First-principles data

Na3Sn2ClF6 (space group R-3c) by r²SCAN with spin–orbit coupling -> valence spin splitting 0.00 meV, valence spin splitting coefficient α 0.00 eV Å, conduction spin splitting 0.00 meV, conduction spin splitting coefficient α 0.00 eV Å
tetragonal FrSr2Ta3O10 (space group P4/mmm) by r²SCAN with spin–orbit coupling -> valence spin splitting 0.00 meV, valence spin splitting coefficient α 0.00 eV Å, conduction spin splitting 0.00 meV, conduction spin splitting coefficient α 0.00 eV Å